First-principles data

Zr2Pd4In3 (space group P-3m1) by DFT (r2SCAN) => states at the Fermi level per eV per atom of its element (Zr 4d) 0.97, states at the Fermi level per eV per atom of its element (Pd 4d) 0.26, states at the Fermi level per eV per atom of its element (In 5s) 0.038, states at the Fermi level per eV per atom of its element (In 5p) 0.25
V₃Mo₇ (space group No. 12) by DFT (r2SCAN) => mean Bader basin volume (V) 10.7 Å³, mean Bader basin volume (Mo) 16.6 Å³
C9H15N3O (space group P-1) by r²SCAN+rVV10 => formation energy -0.18 eV per atom
ZnSe2O5 (space group C2/c) by DFT (r2SCAN) => elastic constant (C46) 7.3 GPa
HfCoP (space group Pnma) by DFT (r2SCAN) => sunlight absorbed by an opaque piece 47 %, daylight through a 10 nm film 23 %, width of hyperbolic range 0.00 eV, mean interband ε2 from 800 to 2500 nm 29
C₁₄H₁₅NOS (space group No. 7) by r²SCAN + SOC => valence spin splitting 0.00 meV, conduction spin splitting 0.00 meV
Ra₂InO₃Cl (space group No. 129) by DFT (r2SCAN) => electron mass (in the ab plane) 0.28 m_e, electron mass (along c) 0.52 m_e
La₂AcPuO₈ (space group No. 10) by r²SCAN+U => calculated band gap 1.19 eV
La₂NiAl (space group No. 160) by DFT (r2SCAN) => width of hyperbolic range 0.00 eV, mean interband ε2 from 800 to 2500 nm 42
Tb₂O₂S (space group No. 164) by DFT (r2SCAN) => shear modulus 70.8 GPa, Young's modulus 180 GPa, Poisson ratio 0.27, density 7.61 g/cm³, hydrostatic bulk modulus 129 GPa, universal anisotropy index 0.11; vs observed: density = 7.56 g/cm³ (X-ray)
B₂TeO₅ (space group No. 15) by r²SCAN+rVV10 => electron mass (at 12° from [10−1]) 2.5 m_e, electron mass (along b) 3.3 m_e, electron mass (at 10° from [101]) 3.5 m_e
V6NiGa (space group Pm-3) by DFT (r2SCAN) => calculated band gap 0.00 eV
BaLaMg₂ (space group No. 123) by DFT (r2SCAN) => nearest neighbours (La–Mg) 3.45 Å, nearest neighbours (Ba–Mg) 3.81 Å
YbCuBi (space group No. 194) by DFT (r2SCAN) => absorption of a small sphere in water (400 to 700 nm) 13 μm²/μm³, absorption of a small sphere in water (700 to 1350 nm) 4.0 μm²/μm³
TiCr₂B₄ (space group No. 71) by DFT (r2SCAN) => magnetic moment 0.00 μB per atom
BaCuAgSn₂ (space group No. 119) by DFT (r2SCAN) => permittivity at 633 nm (ε1) 1.8, permittivity at 633 nm (ε2) 14
CaRu₂GaP (space group No. 107) by DFT (r2SCAN) (remark: metallic, and in good metals electrons carry most of the heat) => bulk over shear modulus 1.92, longitudinal sound speed 5.38 km/s, transverse sound speed 2.98 km/s, mean sound speed 3.32 km/s, Debye temperature 384 K, minimum lattice thermal conductivity 0.95 W/(m K)
GdMn₂Ge₂ (space group No. 139) by DFT (r2SCAN) => log moment slope with log volume 0.37, hydrostatic bulk modulus 82.0 GPa
Zr₃AlN (space group No. 63) by DFT (r2SCAN) => permittivity at 633 nm (ε1) 3.5, permittivity at 633 nm (ε2) 19
LiLuCu₂As₂ (space group No. 164) by DFT (r2SCAN) => mean Bader charge (Li) 0.86 e, mean Bader charge (Lu) 1.76 e, mean Bader charge (Cu) -0.01 e, mean Bader charge (As) -1.30 e
KGaP2O7 (space group P21/c) by hybrid DFT (HSE06) => calculated least direct gap 6.81 eV, calculated band gap with spin-orbit coupling 6.69 eV
Y₂Co₂B₂C (space group No. 12) by DFT (r2SCAN) => mean interband ε2 from 800 to 2500 nm 30
LaYScZn (space group No. 99) by DFT (r2SCAN) => bulk modulus 46 GPa
Sn4Se5S (space group C2/m) by hybrid DFT (HSE06) => calculated band gap 0.00 eV
PdGaAl (space group No. 107) by DFT (r2SCAN) => interband ε2 (3 eV) 15, interband ε2 (5 eV) 8.9
NaCu₂TaSe₄ (space group No. 111) by hybrid DFT (HSE06) => calculated least direct gap 2.88 eV, calculated band gap with spin-orbit coupling 2.43 eV, calculated least direct gap with spin-orbit coupling 2.86 eV
CrRhP (space group No. 62) by DFT (r2SCAN) => mean Bader charge (Cr) 1.00 e, mean Bader charge (Rh) -0.42 e, mean Bader charge (P) -0.58 e
YPd₄Au (space group No. 216) by DFT (r2SCAN) => permittivity at 633 nm (ε1) -4.2, permittivity at 633 nm (ε2) 23
MgCoMn₃O₈ (space group No. 166) by r²SCAN+U => electron density of states mass 2.2 m_e, effective density of conduction states at 300 K 8e+19 per cm³, distance to the next conduction band of its spin 0.01 eV, distance to the conduction bottom of the other spin 0.55 eV, hole mass 3.9 m_e, hole density of states mass 4.1 m_e
PtInGe (space group No. 12) by DFT (r2SCAN) => mean Bader basin volume (Pt) 22.3 Å³, mean Bader basin volume (In) 18.1 Å³, mean Bader basin volume (Ge) 16.5 Å³
CaIr2O6 (space group P-31m) by DFT (r2SCAN) => mean Bader charge (Ca) 1.67 e, mean Bader charge (Ir) 2.04 e, mean Bader charge (O) -0.96 e
AgPt₄Te₈ (space group No. 216) by r²SCAN+rVV10 => volume 27.6 Å³ per atom